DFT results

crystal, symmetry, case, functional, result
MgPtTe, "F-43m, No. 216", start: HSE06, G0W0 from HSE06 with spin-orbit coupling, "energy margin of the class assignment at the G0W0 level 0.51 eV; E_inv (G0W0, negative for inverted bands) -2.50 eV; lasting inversion energy from one-shot GW -0.51 eV"
AlFeO3, "C2/m, No. 12", -, r2SCAN+U, ρ 4.38 g cm⁻³